Computed values

At the r²SCAN+SOC level, hexagonal FeGa6Ge2 (space group P-62m) (on the lattice of FeAl6Ge2) shows a DOS near E_F (about ±0.2 eV) of 0.284 states/eV per atom.

At the vdW-DF3-opt2 level, rock-salt CdTe (space group Fm-3m) (-1.5% biaxial strain in the (111) plane) shows a DOS near E_F (about ±0.2 eV) of 0.482 states/eV per atom, a mean magnitude of the group velocity on the Fermi surface of 5.641 10⁵ m/s, an E(ε) − E(0) of 2.950 meV atom⁻¹ and a direction-averaged in-plane stress σ_ip (positive for tension) of -1.063 GPa.

According to SCAN, tetragonal CaRuFeP2 (space group I-4m2) has a DOS near E_F (about ±0.2 eV) of 0.328 states/eV per atom.

According to PBEsol, cubic CaZn (space group Pm-3m) has a DOS near E_F (about ±0.2 eV) of 0.662 states/eV per atom, a mean magnitude of the group velocity on the Fermi surface of 6.169 10⁵ m/s, a shear modulus (VRH average) of 24.31 GPa, an E_Hill of 60.04 GPa, a single-crystal elastic constant C11 of 58.54 GPa and a single-crystal elastic constant C12 of 27.40 GPa.

According to PBEsol, orthorhombic YNiSn2 (space group Cmcm) has a DOS near E_F (about ±0.2 eV) of 0.425 states/eV per atom.

According to MVS, Heusler-type Mn3Si (+0.5% biaxial strain in the (001) plane) has a DOS near E_F (about ±0.2 eV) of 0.667 states/eV per atom, a mean magnitude of the group velocity on the Fermi surface of 1.873 10⁵ m/s, a spin polarization near E_F of 55.73 % and a maximum atom-resolved spin moment of 2.626 μB. When unstrained Mn3Si (DO3, Fm-3m) is measured, the ordered moment is 1.7 μB (for Mn, B site, neutron diffraction).

According to LDA, tetragonal Mn2InGa (space group P4/mmm) has a DOS near E_F (about ±0.2 eV) of 0.514 states/eV per atom, a mean magnitude of the group velocity on the Fermi surface of 4.518 10⁵ m/s, a spin polarization near E_F of -29.34 %, a maximum atom-resolved spin moment of 2.364 μB, a magnetocrystalline anisotropy energy (positive for an easy axis) of 0.209 meV atom⁻¹ and a magnetocrystalline anisotropy energy density (positive for an easy axis) of 2.406 MJ/m³.

At the PBEsol level, orthorhombic NiAgCuAl (space group Pmmm) shows a DOS near E_F (about ±0.2 eV) of 0.431 states/eV per atom and a mean magnitude of the group velocity on the Fermi surface of 5.857 10⁵ m/s.

At the PBEsol level, tetragonal UPt2P2 (space group P4/nmm) (remark: doubtful) shows a DOS near E_F (about ±0.2 eV) of 1.806 states/eV per atom and a spin polarization near E_F of 79.45 %.

According to PBEsol, Nb4Ga3 (space group P6/mmm) (-0.5% uniaxial strain along [1-100]) has a DOS near E_F (about ±0.2 eV) of 0.842 states/eV per atom, an E(ε) − E(0) of 0.340 meV atom⁻¹ and a uniaxial normal stress (compression negative) of -1.031 GPa.

According to HSE06, Zr3AlO (space group Cmcm) (+0.5% biaxial strain in the (001) plane) has a DOS near E_F (about ±0.2 eV) of 0.413 states/eV per atom, an E(ε) − E(0) of 0.680 meV atom⁻¹ and a direction-averaged in-plane stress σ_ip (positive for tension) of 1.299 GPa.

According to BEEF-vdW, tetragonal Li8Cu (space group I4/mmm) (+2% biaxial strain in the (100) plane, other dimensions held) has a DOS near E_F (about ±0.2 eV) of 0.472 states/eV per atom.